DFT results

RPBE//rev-vdW-DF2 run on balanced reaction MoF6(g) + 6 Zn(C2H5)2(g) ⟶ Mo(s) + 3 H2(g) + 6 C2H4(g) + 6 Zn(C2H5)F(g) (remark: this method missed its lab check, putting depositions too far uphill) finished: electronic energy of reaction = 3.03 eV, reaction free energy at 200 °C with each gas at 1 bar = -3.19 eV, reaction free energy at 300 °C with each gas at 1 bar = -4.30 eV, reaction free energy at 400 °C with each gas at 1 bar = -5.41 eV
rev-vdW-DF2 run on the reaction RhCl(PF3)2(g) + 1/3 Al(CH3)3(g) → Rh(s) + 1/3 AlCl3(g) + 2 PF3(g) + 1/2 C2H6(g) (remark: this method missed its lab check, putting depositions too far uphill) finished: electronic energy of reaction = -1.43 eV, reaction free energy at 200 °C with each gas at 1 bar = -2.41 eV, reaction free energy at 300 °C with each gas at 1 bar = -2.60 eV, reaction free energy at 400 °C with each gas at 1 bar = -2.78 eV